## Al2SbAs [#122]
r²SCAN+rVV10 results
r2SCAN Boltzmann-transport lattice thermal conductivity κl along the best-conducting direction at 300 K: 43.19 W/m·K

## Al2GeSe [I-42d]
r²SCAN+rVV10 results
r2SCAN Boltzmann-transport lattice thermal conductivity κl along the best-conducting direction at 300 K: 24.37 W/m·K

## Ag2CdSnTe4 [I-4], temperature: 300
r²SCAN+rVV10 results
r2SCAN Boltzmann-transport lattice thermal conductivity κl along the best-conducting direction at 300 K: 1.11 W/m·K
r2SCAN-BTE orientationally averaged lattice thermal conductivity at 300 K in the isotopically pure limit: 1.09 W/m·K
four-phonon contribution to the total scattering rate of heat-carrying phonons at 300 K (BTE, r2SCAN): 33.0 %
phonon MFP at 50% of cumulative κL at 300 K from the Boltzmann transport equation with r2SCAN: 54.8 nm
r2SCAN-BTE κl ∥ a at 300 K: 1.07 W/m·K
κph(300 K) parallel to b from the Peierls–Boltzmann equation at the r²SCAN level: 1.07 W/m·K

## Ga5Nd3SiO14 [#143]
DFT-r2SCAN results
r2SCAN Boltzmann-transport lattice thermal conductivity κl along the best-conducting direction at 300 K: 1.33 W/m·K

## CaGa2P2 [P63/mmc]
DFT-r2SCAN results
r2SCAN Boltzmann-transport lattice thermal conductivity κl along the best-conducting direction at 300 K: 10.76 W/m·K
r2SCAN isotope effect P = (κ_pure − κ_nat)/κ_nat on the lattice thermal conductivity at 300 K: 2.5 %

## KGeON [#29]
DFT-r2SCAN results
r2SCAN Boltzmann-transport lattice thermal conductivity κl along the best-conducting direction at 300 K: 6.05 W/m·K

## HfO2 [#60], temperature: 300
DFT-r2SCAN results
r2SCAN Boltzmann-transport lattice thermal conductivity κl along the best-conducting direction at 300 K: 15.19 W/m·K
r2SCAN-BTE orientationally averaged lattice thermal conductivity at 300 K in the isotopically pure limit: 13.37 W/m·K
four-phonon contribution to the total scattering rate of heat-carrying phonons at 300 K (BTE, r2SCAN): 3.4 %
phonon MFP at 50% of cumulative κL at 300 K from the Boltzmann transport equation with r2SCAN: 43.2 nm
r2SCAN-BTE κl ∥ a at 300 K: 14.95 W/m·K
κph(300 K) parallel to b from the Peierls–Boltzmann equation at the r²SCAN level: 9.66 W/m·K
measured: HfO2 (phase not stated): thermal conductivity 1.1 W/(m K) (298 K)

## CuAl2Se3I [P1], temperature: 300
DFT-r2SCAN results
r2SCAN Boltzmann-transport lattice thermal conductivity κl along the best-conducting direction at 300 K: 2.18 W/m·K
r2SCAN-BTE orientationally averaged lattice thermal conductivity at 300 K in the isotopically pure limit: 1.74 W/m·K
four-phonon contribution to the total scattering rate of heat-carrying phonons at 300 K (BTE, r2SCAN): 27.1 %
phonon MFP at 50% of cumulative κL at 300 K from the Boltzmann transport equation with r2SCAN: 38.0 nm
r2SCAN-BTE κl ∥ a at 300 K: 1.55 W/m·K
κph(300 K) parallel to b from the Peierls–Boltzmann equation at the r²SCAN level: 1.67 W/m·K

## ScTbS3 [#62]
r²SCAN+rVV10 results
r2SCAN Boltzmann-transport lattice thermal conductivity κl along the best-conducting direction at 300 K: 2.60 W/m·K

## Bi2Al4O9 [Pbam]
DFT-r2SCAN results
r2SCAN Boltzmann-transport lattice thermal conductivity κl along the best-conducting direction at 300 K: 9.46 W/m·K

## GaInAg2Te2Se2 [#5]
DFT-r2SCAN results
r2SCAN Boltzmann-transport lattice thermal conductivity κl along the best-conducting direction at 300 K: 0.85 W/m·K
r2SCAN isotope effect P = (κ_pure − κ_nat)/κ_nat on the lattice thermal conductivity at 300 K: 0.53 %

## Zn2Hg2TeS3 [#5]
r²SCAN+rVV10 results
r2SCAN Boltzmann-transport lattice thermal conductivity κl along the best-conducting direction at 300 K: 0.78 W/m·K

## chalcopyrite BeSiAs2
r²SCAN+rVV10 results
r2SCAN Boltzmann-transport lattice thermal conductivity κl along the best-conducting direction at 300 K: 129.43 W/m·K

## Be2ZnTe3 [#44], temperature: 300
r²SCAN+rVV10 results
r2SCAN Boltzmann-transport lattice thermal conductivity κl along the best-conducting direction at 300 K: 25.01 W/m·K
r2SCAN-BTE orientationally averaged lattice thermal conductivity at 300 K in the isotopically pure limit: 23.74 W/m·K
four-phonon contribution to the total scattering rate of heat-carrying phonons at 300 K (BTE, r2SCAN): 8.2 %
phonon MFP at 50% of cumulative κL at 300 K from the Boltzmann transport equation with r2SCAN: 162.3 nm
r2SCAN-BTE κl ∥ a at 300 K: 25.01 W/m·K
κph(300 K) parallel to b from the Peierls–Boltzmann equation at the r²SCAN level: 19.39 W/m·K

## CuZnGaTe3 [Cm]
r²SCAN+rVV10 results
r2SCAN Boltzmann-transport lattice thermal conductivity κl along the best-conducting direction at 300 K: 12.86 W/m·K

## zinc-blende CdTe, temperature: 300
r²SCAN+rVV10 results
r2SCAN Boltzmann-transport lattice thermal conductivity κl along the best-conducting direction at 300 K: 5.41 W/m·K
r2SCAN-BTE orientationally averaged lattice thermal conductivity at 300 K in the isotopically pure limit: 5.53 W/m·K
four-phonon contribution to the total scattering rate of heat-carrying phonons at 300 K (BTE, r2SCAN): 36.3 %
phonon MFP at 50% of cumulative κL at 300 K from the Boltzmann transport equation with r2SCAN: 150.0 nm
r2SCAN-BTE κl ∥ a at 300 K: 5.41 W/m·K
κph(300 K) parallel to b from the Peierls–Boltzmann equation at the r²SCAN level: 5.41 W/m·K
measured: thermal conductivity 0.0628 W/(cm K) (zincblende, approximate)